DFT results

Crystal	Symmetry	Case	Theory	Lowest optical phonon frequency at Γ (imaginary shown as negative) [1/cm]
orthorhombic LaGaO3	Pnma	+1.5% shear strain between [001] and [010]	PET-MAD-S 1.6 (machine-learned potential)	53.81
CuNb$_{2}$C	R$\bar{3}$m	-	HSE06	104.9